Q: What does r2SCAN meta-GGA give for the fluorine interstitial complexed with a substitutional gallium dopant in diamond cubic Si (Fd-3m, No. 227) (charge 0) (remark: such values missed their lab check; one k-point can split like atoms by about 0.3 eV; the frozen core may make Si's shifts 10 to 20% too large)?
A: The Si 2p BE shift vs. defect-free bulk in the initial-state approximation (single atom 3.8 Å from the defect centre, higher-valued of 2 environments at this distance) is 0.01 eV, the initial-state chemical shift of the silicon 2p binding energy for one atom 4.1 Å from the centre of the defect, referenced to the perfect lattice is -0.11 eV, the Si 2p ΔBE (initial state, defective minus perfect crystal, 2-atom average at 4.2 Å from the defect center) is -0.07 eV and the Si 2p ΔBE (initial state, defective minus perfect crystal, 3-atom average at 4.3 Å from the defect center) is 0.09 eV.